Simulation summary

Calculations on the reaction HfCl4 → HfCl3* + Cl* at a full inhibitor layer of N,N-dimethylaniline (bound by PhNMe2 → C8H10N* + ½ H2; 1.9 per nm²), less one molecule per cell, on clean ruthenium (0001) surface (surface cell area 1.57 nm²) with r2SCAN+rVV10 (remark: not checked against measurements) yield a reaction energy with the products still adsorbed, referenced to the separated reactants of -3.25 eV.
Calculations on the reaction Mo(EtCp)2* → Mo(EtCp)* + (EtCp)* on Mo(110) with RPBE//rev-vdW-DF2 (remark: this method puts whole depositions too far uphill) yield an energy of reaction with all species adsorbed separately of 0.15 eV.